Computed values

Task: estimate the r2SCAN result for titanium on the calcium site (20-fold site) in GaNi2Ca [C2/m] (substitution level 1/9).
Answer: substitutional energy 1.05 eV

Q: What does vdW-DF-cx give for chromium on the indium site in chalcopyrite copper indium telluride (substitution level 1/8)?
A: The total spin moment per cell is 3.028 Bohr magnetons and the largest atomic spin magnetic moment is 3.606 Bohr magnetons.

Q: What does HSE06 give for PdIrLaAs2 [P4/nmm]?
A: The density of states N(E) averaged over approximately E_F ± 0.4 eV is 0.317 states/eV per atom.

Q: What does MACE-MPA-0 (machine-learned potential) give for AlCoTa4 [P4/mcc]?
A: The Voigt–Reuss–Hill shear modulus is 80.81 GPa, the E_Hill is 215.7 GPa, the second-order elastic constant C11 is 317.9 GPa, the second-order elastic constant C12 is 180.1 GPa, the second-order elastic constant C13 is 157.4 GPa and the second-order elastic constant C33 is 332.3 GPa.

Task: estimate the HSE06 result for LaYbSe2S [Cmc21] (remark: 4f levels left out).
Answer: theoretical VBM–CBM gap 1.33 eV

Q: What does LDA give for a neutral missing bismuth atom (site 3 of 3) in bismuth sulfide [P-1] (30-atom supercell) (remark: doubtful)?
A: The total spin moment per cell is 0.332 Bohr magnetons and the largest atomic spin magnetic moment is 0.035 Bohr magnetons.

Task: estimate the r2SCAN+rVV10 result for sulfur on the nitrogen site (site 5 of 6) in WBaN3 [P1] (substitution level 1/18).
Answer: theoretical largest gap near E_F 0.762 eV and theoretical electronic gap between occupied and empty levels 0.000 eV

Task: estimate the PBEsol result for Sb substituting for S in Ba3SSe2 [C2/c] (1 in 6).
Answer: total spin moment per cell 1 Bohr magnetons